Simulation summary

| Formula | Symmetry | Theory | Result |
|---|---|---|---|
| MgZrIrPt | F-43m | r²SCAN | states at Fermi level with spin-orbit coupling 0.49 per eV per atom; cohesive energy with spin-orbit coupling 5.58 eV/atom |
| SrPdPtBi2 | P21/m | r2SCAN+rVV10 | states at Fermi level with spin-orbit coupling 0.44 per eV per atom |
| Rb(NH₃)₂Te | C2/c, #15 | r2SCAN+rVV10 | states at Fermi level with spin-orbit coupling 0.011 per eV per atom |
| Cu₃SnSeS₃ | Cm, #8 | r²SCAN | states at Fermi level with spin-orbit coupling 0.50 per eV per atom |
| Ca₂HfPt₇As₃ | I4̄m2, #119 | r²SCAN | states at Fermi level with spin-orbit coupling 0.31 per eV per atom |
| L11 PtAg | R-3m | r²SCAN | states at Fermi level with spin-orbit coupling 0.39 per eV per atom |
| MoPdPt₆ | P4/mmm, #123 | r²SCAN | states at Fermi level with spin-orbit coupling 0.88 per eV per atom |
| Ca₃Ir₂Ga₃ | Pnma, #62 | r²SCAN | states at Fermi level with spin-orbit coupling 0.43 per eV per atom |
| AlB2-type ThAl₂ | - | r²SCAN | states at Fermi level with spin-orbit coupling 0.13 per eV per atom |
| SnAs₂Te₄ | Cmcm, #63 | r2SCAN+rVV10 | states at Fermi level with spin-orbit coupling 0.03 per eV per atom |
| Y₄Ir₂InGe₄ | C2/m, #12 | r²SCAN | states at Fermi level with spin-orbit coupling 0.51 per eV per atom |
| La₂Ir₃Ge | R3̄m, #166 | r²SCAN | states at Fermi level with spin-orbit coupling 0.64 per eV per atom |